When the initial uptake of (cyclopentadienyl)trimethoxohafnium after the inhibitor (dimethylamino)trimethylsilane (100 Pa; a layer with a one-molecule gap in each cell wherever it stays) on clean W(110) vs. a-Si3N4 bearing 4.3 NH2/nm² and 4.3 NH/nm² (precursor supplied at 10 Pa) is calculated with transition-state theory on r2SCAN+rVV10 (no better than guessing on published processes) (remark: this method missed its lab check on sticking probabilities; first steps on ideal surfaces, not a film's selectivity; one patch of a glass that a learned potential made; the slab has a lower form; this approach missed its lab check on selectivity; uptake on W(110) may be too high), the lg of the substrate-to-substrate uptake rate ratio, W(110) divided by Si3N4, T = 150 °C is 3.4, the lg of the substrate-to-substrate uptake rate ratio, W(110) divided by Si3N4, T = 250 °C is 3.9 and the lg of the substrate-to-substrate uptake rate ratio, W(110) divided by Si3N4, T = 350 °C is 4.6.